KBaSF (P4/nmm, no. 129) was studied in LDA, where its calculated band-gap energy equals 2.48 eV.
Within HSE12s, Hf<sub>2</sub>AuC (R3m, no. 160) is found to have a calculated band-gap energy of 0.00 eV.
Within HSE06, AuAsTe<sub>4</sub> (C2/m, no. 12) (at 3 gigapascals) is found to have a calculated band-gap energy of 0.00 eV.
Within TASK, CsRbTe (P4/nmm) (-1.5% biaxial strain in the (001) plane) is found to have a calculated band-gap energy of 4.37 eV.
Within HSE06, InGa<sub>6</sub>Sb<sub>7</sub> (I-4m2, no. 119) is found to have a calculated band-gap energy of 0.59 eV.
Within revTPSS, Y<sub>3</sub>GaSe<sub>2</sub> (Immm, no. 71) (+2% equibiaxial strain in (001)) is found to have a calculated band-gap energy of 0.00 eV.
Within r2SCAN, Au<sub>2</sub>InAlS<sub>2</sub>Se<sub>2</sub> (C2, no. 5) is found to have a calculated band-gap energy of 1.85 eV.
Mg<sub>3</sub>Y<sub>6</sub>Cu<sub>2</sub>Ni (Cmmm, no. 65) (+1% equibiaxial strain in (010)) was studied in r2SCAN, where its calculated band-gap energy equals 0.00 eV.
When GaN (P63mc) is measured, the band gap is 3.4 eV (hexagonal). Within DD-r2SCANH, wurtzite GaN (P63mc) is found to have a calculated band-gap energy of 3.55 eV.
Within GW (G₀W₀@HSE06), WMoTe<sub>4</sub> (R3m, no. 160) is found to have a calculated band-gap energy of 1.42 eV.
Within TASK, CsTl<sub>2</sub>InBr<sub>4</sub> (P2/m, no. 10) (in the RbTl<sub>2</sub>InBr<sub>4</sub> lattice) is found to have a calculated band-gap energy of 3.76 eV.
Within HISS, B<sub>4</sub>P<sub>2</sub>BiSb (P-4m2, no. 115) is found to have a calculated band-gap energy of 1.08 eV.
ZrRhPdAl (F-43m, no. 216) was studied in HSE06, where its calculated band-gap energy equals 0.00 eV.
Mg<sub>2</sub>BiSbO<sub>6</sub> (R-3, no. 148) was studied in EV93, where its calculated band-gap energy equals 2.91 eV.
Measurements on CuGaTe2 (I-42d) find a band gap of 1.23 eV (chalcopyrite). Within HSE06, chalcopyrite CuGaTe<sub>2</sub> is found to have a calculated band-gap energy of 1.33 eV.
Within HSE06, Al<sub>3</sub>GaPAsSb<sub>2</sub> (Amm2, no. 38) is found to have a calculated band-gap energy of 1.01 eV.
Within LDA+SOC, Ga<sub>2</sub>TeS (R3m, no. 160) is found to have a calculated band-gap energy of 0.41 eV.
SiSe (Cmc21) was studied in HSE06, where its calculated band-gap energy equals 1.07 eV.
Within r2SCAN+D3(BJ)-ATM, In<sub>4</sub>Se<sub>3</sub>S (R3m, no. 160) (under uniaxial strain of -1% in the [11-20] direction) is found to have a calculated band-gap energy of 0.98 eV.
Experiment gives unstrained SiO2 (quartz, P3121) a band gap of 9.0 eV (approximate). Within HSE06, coesite (SiO<sub>2</sub>) (C2/c, no. 15) (+1% (010) biaxial strain, out-of-plane dimension fixed) is found to have a calculated band-gap energy of 7.52 eV.
ScAlN<sub>2</sub> (R-3m, no. 166) (at 7.5 gigapascals) was studied in PBE0, where its calculated band-gap energy equals 2.58 eV.
Within rSCAN, Y<sub>2</sub>MoAl<sub>3</sub> (R-3m, no. 166) is found to have a calculated band-gap energy of 0.00 eV.
Ir<sub>3</sub>PtSn<sub>8</sub> (Pm-3m, no. 221) was studied in HSE06, where its calculated band-gap energy equals 0.00 eV.
HfSnO<sub>4</sub> (P2<sub>1</sub>/c, no. 14) was studied in TM, where its calculated band-gap energy equals 2.72 eV.
La<sub>2</sub>Y<sub>4</sub>SnSiC<sub>2</sub> (I4/mmm, no. 139) was studied in PBEsol, where its calculated band-gap energy equals 0.00 eV.
Y2ZrScP2 (Immm) (-1.6% biaxial strain in the (001) plane) was studied in PBEsol, where its calculated band-gap energy equals 0.00 eV.
Within HISS, Pb<sub>2</sub>HgSn<sub>2</sub>S<sub>5</sub> (R-3m, no. 166) is found to have a calculated band-gap energy of 0.76 eV.
In the lab, unstrained CdSiAs2 (chalcopyrite, I-42d) shows a band gap of 1.6 eV (298 K). Within r2SCAN, chalcopyrite CdSiAs<sub>2</sub> (I-42d, no. 122) (+2% equibiaxial strain in (100)) is found to have a calculated band-gap energy of 0.97 eV.
Zn<sub>2</sub>SnSiAs<sub>2</sub>P<sub>2</sub> (P1, no. 1) was studied in DD-r2SCANH, where its calculated band-gap energy equals 1.83 eV.
PbMg<sub>4</sub>SeTe<sub>4</sub> (I4/mmm, no. 139) (at 2 gigapascals) was studied in PBEsol, where its calculated band-gap energy equals 0.41 eV.
Within HSE06, K<sub>2</sub>CdZnF<sub>6</sub> (Fm-3m, no. 225) is found to have a calculated band-gap energy of 5.57 eV.
Pb<sub>2</sub>Sn<sub>2</sub>Se<sub>2</sub>TeS (Cm, no. 8) was studied in PBEsol, where its calculated band-gap energy equals 0.19 eV.